Simulation summary

r2SCAN+rVV10 predicts that the ligand transfer F* + SiCl4 → Cl* + SiFCl3, which hands Cl to a top Hf atom (originally bonded to 6 F; already with 2 Cl in place of as many F) on (100)-oriented HfF4 surface (1.52 nm² supercell) (remark: other bonds change too) has a d(Cl–Hf) of the new bond in the product of 2.37 Å.